Calculated properties

zirconium iron oxide (Zr3FeO) in No. 221, in the unit cell of Zr3TiO by SCAN+rVV10 -> total magnetic moment per atom 0.4 μB per atom
CN2OS2 in No. 19, at a pressure of 2 GPa by r2SCAN+D3(BJ) -> frequency of the lowest Γ-point optical mode (negative values denote imaginary frequencies) 58.02 cm⁻¹